Within r²SCAN+rVV10, SnSb2Te4 (R-3m, No. 166) is found to have a one-dimensional r.m.s. amplitude of vibration of tin atoms at 0 K of 0.047 angstrom, a one-dimensional r.m.s. amplitude of vibration of antimony atoms at 0 K of 0.045 angstrom and a one-dimensional r.m.s. amplitude of vibration of tellurium atoms at 0 K of 0.042 angstrom.
alpha-Cu2As2O7 was studied in DFT (r2SCAN), where its one-dimensional r.m.s. amplitude of vibration of copper atoms at 0 K equals 0.044 angstrom, its one-dimensional r.m.s. amplitude of vibration of arsenic atoms at 0 K equals 0.036 angstrom and its one-dimensional r.m.s. amplitude of vibration of oxygen atoms at 0 K equals 0.064 angstrom.
Within DFT (r2SCAN), NbO2 (P21/c, No. 14) is found to have a one-dimensional r.m.s. amplitude of vibration of niobium atoms at 0 K of 0.031 angstrom and a one-dimensional r.m.s. amplitude of vibration of oxygen atoms at 0 K of 0.053 angstrom.
Mg3Al14O24 (Cm) was studied in DFT (r2SCAN), where its one-dimensional r.m.s. amplitude of vibration of magnesium atoms at 0 K equals 0.047 angstrom, its one-dimensional r.m.s. amplitude of vibration of aluminum atoms at 0 K equals 0.042 angstrom and its one-dimensional r.m.s. amplitude of vibration of oxygen atoms at 0 K equals 0.049 angstrom.
Fe2TiO4 (C2/c, No. 15) was studied in r²SCAN+U, where its one-dimensional r.m.s. amplitude of vibration of iron atoms at 0 K equals 0.045 angstrom, its one-dimensional r.m.s. amplitude of vibration of titanium atoms at 0 K equals 0.042 angstrom and its one-dimensional r.m.s. amplitude of vibration of oxygen atoms at 0 K equals 0.055 angstrom.
Fe3Co4Al (P4/mmm) was studied in DFT (r2SCAN), where its one-dimensional r.m.s. amplitude of vibration of iron atoms at 0 K equals 0.037 angstrom, its one-dimensional r.m.s. amplitude of vibration of cobalt atoms at 0 K equals 0.037 angstrom and its one-dimensional r.m.s. amplitude of vibration of aluminum atoms at 0 K equals 0.046 angstrom.
Mn(H2PO4)2·2H2O (P21/c, No. 14) was studied in r²SCAN+U+rVV10, where its one-dimensional r.m.s. amplitude of vibration of manganese atoms at 0 K equals 0.047 angstrom, its one-dimensional r.m.s. amplitude of vibration of hydrogen atoms at 0 K equals 0.130 angstrom, its one-dimensional r.m.s. amplitude of vibration of phosphorus atoms at 0 K equals 0.047 angstrom and its one-dimensional r.m.s. amplitude of vibration of oxygen atoms at 0 K equals 0.068 angstrom.
Within DFT (r2SCAN), InAsO4·H2O (P-1, No. 2) is found to have a one-dimensional r.m.s. amplitude of vibration of indium atoms at 0 K of 0.035 angstrom, a one-dimensional r.m.s. amplitude of vibration of hydrogen atoms at 0 K of 0.141 angstrom, a one-dimensional r.m.s. amplitude of vibration of arsenic atoms at 0 K of 0.035 angstrom and a one-dimensional r.m.s. amplitude of vibration of oxygen atoms at 0 K of 0.062 angstrom.
Within r²SCAN+rVV10, Bi2Te2S (R3m, No. 160) is found to have a one-dimensional r.m.s. amplitude of vibration of bismuth atoms at 0 K of 0.038 angstrom, a one-dimensional r.m.s. amplitude of vibration of tellurium atoms at 0 K of 0.040 angstrom and a one-dimensional r.m.s. amplitude of vibration of sulfur atoms at 0 K of 0.058 angstrom.
CeNF (P4/nmm, No. 129) was studied in DFT (r2SCAN), where its one-dimensional r.m.s. amplitude of vibration of cerium atoms at 0 K equals 0.030 angstrom, its one-dimensional r.m.s. amplitude of vibration of nitrogen atoms at 0 K equals 0.056 angstrom and its one-dimensional r.m.s. amplitude of vibration of fluorine atoms at 0 K equals 0.065 angstrom.
Within DFT (r2SCAN), BaTa2O6 (Pbam) is found to have a one-dimensional r.m.s. amplitude of vibration of barium atoms at 0 K of 0.040 angstrom, a one-dimensional r.m.s. amplitude of vibration of tantalum atoms at 0 K of 0.027 angstrom and a one-dimensional r.m.s. amplitude of vibration of oxygen atoms at 0 K of 0.057 angstrom.
Within DFT (r2SCAN), MgBeSn2P4 (I-4, No. 82) is found to have a one-dimensional r.m.s. amplitude of vibration of magnesium atoms at 0 K of 0.058 angstrom, a one-dimensional r.m.s. amplitude of vibration of beryllium atoms at 0 K of 0.071 angstrom, a one-dimensional r.m.s. amplitude of vibration of tin atoms at 0 K of 0.038 angstrom and a one-dimensional r.m.s. amplitude of vibration of phosphorus atoms at 0 K of 0.050 angstrom.